DFT results

compound & space group & case & method & remark & result \\
\hline
BeZnSi2P4 & I-4 & (110) surface, ending in BeSiP2 over ZnSiP2 and, on the other side, ending in ZnSiP2 over BeSiP2 & DFT-r2SCAN & - & averaged surface energy E$_{surf}$ 1.07 J/m²; bulk CBM minus lowest unoccupied surface-state energy 0.70 eV; average tensile surface stress (τ$_{11}$ + τ$_{22}$)/2 0.8 N/m \\
C$_3$Ga$_2$Ti$_5$ & R$\bar{3}$m & (10$\bar{1}$1)-oriented surface, Ga-terminated, with Ti, Ti, C, C and Ti beneath & DFT-r2SCAN & - & electron work function 3.90 eV \\
Tm3B5O12 & Pmna & F on O's site, site 4h at 0 0.24 0.93, in the growth that favours it most & r2SCAN with HSE06 band edges & - & E$_{form}$ at the VBM (q = +1) -3.27 eV; E$_{form}$ at the VBM (q = 0) 2.96 eV; E$_{form}$ at the VBM (q = -1) 8.43 eV \\
AlRu$_3$Sc$_4$ & R$\bar{3}$m & (10$\bar{1}$1)-oriented surface, Sc-terminated, with Ru, Sc and Ru beneath and, on the other side, Al-terminated, with Sc beneath & DFT-r2SCAN & - & averaged surface energy E$_{surf}$ 1.72 J/m²; average tensile surface stress (τ$_{11}$ + τ$_{22}$)/2 1.9 N/m \\
dolomite C$_2$CaMgO$_6$ & R$\bar{3}$ & lithium-on-magnesium substitution & DD-RSH-CAM & further charges may be stable & acceptor level (0/-) above E$_v$ 2.59 eV; acceptor level (0/-) below E$_c$ 7.64 eV \\
N$_4$TiW$_3$ & Pm$\bar{3}$m & (310)-oriented surface, W$_2$N$_2$-terminated, with TiWN$_2$ beneath and, on the other side, TiWN$_2$-terminated, with W$_2$N$_2$ beneath & DFT-r2SCAN & - & average tensile surface stress (τ$_{11}$ + τ$_{22}$)/2 6.1 N/m \\
CuHoPb & P6$_3$mc & (10$\bar{1}$0)-oriented surface, terminated by half a plane of Ho, with CuPb beneath & DFT-r2SCAN & - & electron work function 2.70 eV \\
FOY & P2$_1$/c & nitrogen-on-oxygen substitution, Δμ at the growth limit of lowest defect ΔH$_f$ & r2SCAN with HSE06 band edges & - & defect formation energy with E$_F$ halfway between the VBM and CBM 1.47 eV \\
α-ThSi2-type LaSi2 & I41/amd & (101) surface, ending in La over Si & DFT-r2SCAN & - & vertical relaxation of surface lanthanum (negative towards the centre of the slab) -0.27 angstrom \\
Bi$_6$Cr$_2$O$_{15}$ & Ccc2 & neutral vacant bismuth site, lattice site 8d, (x, y, z) = (0.18, 0.43, 1), μ_Bi at the Bi-rich limit & DFT-r2SCAN & - & formation energy without structural relaxation 9.05 eV; Δμ$_{tot}$ 1 Bohr magnetons \\
CoPPd & P4/nmm & (100)-oriented surface, CoPPd-terminated, with CoPPd beneath & DFT-r2SCAN & - & electron work function 4.87 eV \\
DyNiBi & F-43m & (100) surface, ending in Ni over DyBi & DFT-r2SCAN & - & electron work function 3.42 eV \\
Mo$_2$O$_9$SbY & C2/c & hydrogen in an interstitial position & DFT-HSE06 & - & donor level (+/0) above E$_v$ 2.73 eV; donor level (+/0) below E$_c$ 1.50 eV; acceptor level (0/-) above E$_v$ 3.52 eV; acceptor level (0/-) below E$_c$ 0.70 eV \\
stannite Cu$_2$GeSe$_4$Zn & - & chromium-on-zinc substitution, Δμ at the growth limit of lowest defect ΔH$_f$ & r2SCAN with HSE06 band edges & - & defect formation energy with E$_F$ halfway between the VBM and CBM 0.91 eV \\
Mg2Ir5GaB2 & P4/mbm & (100) surface, ending in Ir over Mg & DFT-r2SCAN & - & vertical relaxation of surface iridium (negative towards the centre of the slab) -0.16 angstrom \\
BaZn2Si2 & I4/mmm & (101) surface, ending in half a plane of Ba over Zn & DFT-r2SCAN & - & surface energy σ 0.84 J/m² \\